crystal & symmetry & functional & remark & result \\
\hline
trigonal Re₂Sn₂Se₅Te₃ & P3m1 & rev-vdW-DF2 & - & density 7.677 g/cm³; mean distance to the nearest neighbour 2.732 Å; lattice constant a 3.633 Å; lattice constant c 26.25 Å; mean distance from the Sn site to its 6 nearest neighbours 2.879 Å \\
cubic AlNiMn₆ & Pm3̄ & r2SCAN meta-GGA & - & density 5.961 g/cm³; mean distance to the nearest neighbour 2.484 Å; lattice constant a 4.873 Å; mean distance from the Mn site to its 14 nearest neighbours 2.831 Å \\
orthorhombic CoRh₅ & Cmmm & DFT (PBEsol) & - & density 12.17 g/cm³; mean distance to the nearest neighbour 2.620 Å; lattice constant a 3.742 Å; lattice constant b 11.19 Å; lattice constant c 3.736 Å; mean distance from the Rh site to its 12 nearest neighbours 2.645 Å \\
Ti5Cr3C2N2 & C2 & r2SCAN meta-GGA & doubtful & density 5.062 g/cm³; mean distance to the nearest neighbour 2.010 Å; lattice constant a 5.810 Å; lattice constant b 8.680 Å; lattice constant c 5.822 Å; β of the conventional cell 91.44 ° \\
monoclinic AgGe₂P₃ & Cc & r2SCAN meta-GGA & - & density 4.595 g/cm³; mean distance to the nearest neighbour 2.334 Å; lattice constant a 6.712 Å; lattice constant b 11.74 Å; lattice constant c 6.685 Å; β of the conventional cell 108.2 ° \\
Y3Pt2Hg3 & P-62m & r2SCAN meta-GGA & - & density 11.40 g/cm³; mean distance to the nearest neighbour 2.958 Å; lattice constant a 7.643 Å; lattice constant c 3.623 Å; mean distance from the Hg site to its 12 nearest neighbours 3.260 Å \\
tetragonal Cu₃NS₄ & I4̄2m & r2SCAN meta-GGA & - & density 4.429 g/cm³; mean distance to the nearest neighbour 2.049 Å; lattice constant a 5.066 Å; lattice constant c 9.726 Å; mean distance from the N site to its 4 nearest neighbours 1.924 Å \\
orthorhombic Au₂GeSe₃ & Imm2 & r2SCAN meta-GGA & - & density 7.697 g/cm³; mean distance to the nearest neighbour 2.459 Å; lattice constant a 4.261 Å; lattice constant b 12.12 Å; lattice constant c 5.874 Å; mean distance from the Au site to its 4 nearest neighbours 2.598 Å \\